Ga4S4TeSe (Imm2) by LDA => shear modulus (Hill average) 20.48 GPa, Young's modulus (Hill average) 50.18 GPa, highest zone-centre vibration of the computed cell 401.3 cm⁻¹, energy of mixing from Ga2S2Te and Ga2S2Se in the I41md structure 1.360 meV/atom, Poisson's ratio (Hill average) 0.225, longitudinal speed of sound in a polycrystal 3.692 km/s
CsHgSb (R3m, no. 160) by r2SCAN => volume 43.0 Å³/atom
AlBN2 (R3m, no. 160), at a pressure of 6 GPa by HSE06 => calculated band gap 4.19 eV
antifluorite Mg2C, ε_biax = +1.5% in the (110) plane by r2SCAN => static dielectric constant 16.0
CuCd2InSe4 (Cm, no. 8) by r2SCAN => formation energy -0.63 eV/atom
AuCu (Pmma, no. 51) by PBEsol => density of states within about 0.4 eV of the Fermi level 0.318 states/eV per atom, Drude plasma energy (mean over directions) 8.430 eV, resistivity times mean free path, ρλ (mean over directions) 7.847 10⁻¹⁶ Ω m²
ordered Mg0.25Zn0.75Cl2 (C2, no. 5) by r2SCAN => formation energy -1.55 eV/atom
RbNaHgF6 (P312, no. 149) by HISS+SOC (remark: doubtful) => calculated smallest direct gap 1.501 eV